Calculated properties

formula & space group & case & functional & remark & result \\
\hline
CaCd7O8 & P3m1 & - & DFT (PBEsol) & - & lowest optical-branch frequency at the BZ center (negative for an imaginary mode) 46.14 cm⁻¹ \\
Na2O & P42/mnm & - & DFT (LDA) & - & lowest optical-branch frequency at the BZ center (negative for an imaginary mode) 55.42 cm⁻¹ \\
NaLaVO$_4$ & P4/nmm, No. 129 & under uniaxial strain of -2.25% in the [001] direction & SevenNet-0 (machine-learned potential) & not the ground state & lowest optical-branch frequency at the BZ center (negative for an imaginary mode) 60.17 cm⁻¹ \\
PbCdSn2Te4 & P2/m & -1.6% uniaxial strain along [001] & DFT (PBEsol) & - & lowest optical-branch frequency at the BZ center (negative for an imaginary mode) 25.67 cm⁻¹ \\
Al$_2$B$_3$N$_5$ & Imm2, No. 44 & - & DFT (r2SCAN) & - & lowest optical-branch frequency at the BZ center (negative for an imaginary mode) 255.4 cm⁻¹; direction-averaged lattice contribution to the thermal conductivity at 300 K 93.98 W m-1 K-1; isotopically pure lattice thermal conductivity κ$_{pure}$ at 300 K, averaged over x, y and z 97.69 W m-1 K-1 \\
BeCdGeTe$_4$ & I$\bar{4}$, No. 82 & - & DFT (r2SCAN) & - & lowest optical-branch frequency at the BZ center (negative for an imaginary mode) 53.42 cm⁻¹ \\
PtAl7 & P2/m & - & hybrid DFT (HSE06) & - & lowest optical-branch frequency at the BZ center (negative for an imaginary mode) 65.84 cm⁻¹ \\
LaAgSeS & P3m1, No. 156 & - & hybrid DFT (HSE06) & - & lowest optical-branch frequency at the BZ center (negative for an imaginary mode) 13.28 cm⁻¹ \\
InGaAl4P2As4 & Cm & - & DFT (r2SCAN) & - & lowest optical-branch frequency at the BZ center (negative for an imaginary mode) 70.32 cm⁻¹ \\
Ta$_5$Cr & C2/m, No. 12 & under uniaxial strain of +2% in the [001] direction & DFT (PBEsol) & - & lowest optical-branch frequency at the BZ center (negative for an imaginary mode) 100.4 cm⁻¹ \\
GaAl$_2$As$_2$Sb & I$\bar{4}$m2, No. 119 & under uniaxial strain of +1.5% in the [100] direction & DFT (PBEsol) & - & lowest optical-branch frequency at the BZ center (negative for an imaginary mode) 64.40 cm⁻¹; direction-averaged lattice contribution to the thermal conductivity at 300 K 27.22 W m-1 K-1; phonon thermal conductivity κ$_{ph}$ in the plane normal to c at 300 K 29.81 W m-1 K-1; isotopically pure lattice thermal conductivity κ$_{pure}$ at 300 K, averaged over x, y and z 27.59 W m-1 K-1 \\
ZrHfNb$_2$N$_4$ & P3m1, No. 156 & - & MACE-MPA-0 (machine-learned potential) & - & lowest optical-branch frequency at the BZ center (negative for an imaginary mode) 108.2 cm⁻¹ \\
SrNiSi & P4/nmm, No. 129 & - & HSE12s & - & lowest optical-branch frequency at the BZ center (negative for an imaginary mode) 58.82 cm⁻¹ \\
TaPd$_2$Ni & P4/mmm, No. 123 & - & vdW-DF2 & - & lowest optical-branch frequency at the BZ center (negative for an imaginary mode) 86.19 cm⁻¹ \\
In$_6$WO$_{12}$ & R$\bar{3}$, No. 148 & (0001) biaxial strain, ε = +3% & r2SCAN+D3(BJ)-ATM & - & lowest optical-branch frequency at the BZ center (negative for an imaginary mode) 72.15 cm⁻¹; one-third of the trace of the high-frequency dielectric tensor 4.877; directionally averaged long-wavelength refractive index 2.208; double refraction (n$_e$ − n$_o$) -0.055 \\
ZrTiO$_4$Br$_4$ & C2, No. 5 & - & rVV10 & - & lowest optical-branch frequency at the BZ center (negative for an imaginary mode) 65.59 cm⁻¹ \\